DFT results

rhombohedral LaOF in R-3m, (0001) surface, 6.7 Å film
functional: PW91
conduction band minimum below the vacuum level: 1.5 eV

ordered Ta<sub>0.5</sub>Nb<sub>0.5</sub>P in Pc, neutral vacancy on the P sublattice (site 1 of 2), relative to the pure elements, supercell of 32 atoms
functional: PET-OMAD-S+D3(BJ) (machine-learned potential)
formation energy E<sub>f</sub>: 4.7 eV

ordered Ga<sub>0.5</sub>Al<sub>0.5</sub>Sb(11-20) in R3m, 4.3 Å slab
functional: DFT (LDA)
conduction band minimum below the vacuum level: 3.8 eV

ordered Hf<sub>0.25</sub>Zr<sub>0.75</sub>SnS<sub>2</sub>Se<sub>2</sub>, two-dimensional structure
functional: DFT (PBE)
remark: doubtful
work function: 5.9 eV

C<sub>4</sub>Nb<sub>3</sub>Zr in R-3m, neutral vacancy on the Nb sublattice (site 2 of 2), relative to the pure elements, supercell of 32 atoms
functional: DFT (PBE)
remark: doubtful: it includes the strain energy of another functional's geometry
formation energy E<sub>f</sub>: 4.8 eV

InN<sub>4</sub>Sc<sub>2</sub>Y in P2/m, neutral vacancy on the In sublattice, relative to the pure elements, supercell of 32 atoms
functional: DFT (r2SCAN)
remark: doubtful: it includes the strain energy of another functional's geometry
formation energy E<sub>f</sub>: 5.2 eV

W4Re in R-3m
functional: EAM (force field)
mean atomic volume: 15 Å3/atom

simple cubic Ge in Pm-3m, neutral N interstitial, 32-atom cell, from the pure elements
functional: DFT (LDA)
remark: doubtful
formation energy E<sub>f</sub>: 2.6 eV

galena (lead sulphide) in Fm-3m, (001) face, 12.1 Å slab
functional: HSE06@PBE
computed direct gap E<sub>g</sub>,dir: 1.822 eV
experimental value: bulk PbS (rocksalt, Fm-3m): smallest direct gap = 0.41 eV (300 K, direct)

Al<sub>4</sub>GeO<sub>8</sub>(001) in C2/m, 22.8 Å slab
functional: rigid-ion Morse (force field)
surface energy γ: 2.4 J/m^2

rutile HfO2 in P42/mnm, (100) surface, 12.1 Å film
functional: DFT (r2SCAN)
computed band-gap energy: 4.5 eV
experimental value: bulk HfO2 (monoclinic, P21/c): band gap = 6.0 eV (approximate)

Ga3Al2P5 in Cm
functional: DFT (LDA)
formation energy from the elements: -0.5 eV atom⁻¹